DFT results

Calculations on an O atom (neighbours Zn at 1.96 Å (which has 4 O), In at 2.04 Å (4 O), In at 2.13 Å (6 O), Zn at 2.15 Å (3 O); 2.62 Å from the defect) at an O vacancy (charge 0; the missing O was bonded to 1 In, 1 Ga and 2 Zn; nearest metals Zn at 1.7 Å, Ga at 1.8 Å, Zn at 2.3 Å, In at 2.4 Å and Zn at 2.9 Å) in amorphous InGaZnO₄ quenched at 3 K/ps (1 eV broadening, energies calibrated against the measured ZnO peak) with r²SCAN with a full core hole (remark: such values missed their lab check; a learned potential made the glass) yield an onset of the O K-edge absorption (where the cross-section reaches 0.25 Mb) of 531.22 eV, a centroid of the O K-edge absorption (over 528 to 548 eV) of 538.33 eV, a peak energy of the O K-edge absorption (1st of 4 peaks) of 535.0 eV, a peak energy of the O K-edge absorption (2nd of 4 peaks) of 537.5 eV, a peak energy of the O K-edge absorption (3rd of 4 peaks) of 540.1 eV and a peak energy of the O K-edge absorption (4th of 4 peaks) of 544.3 eV.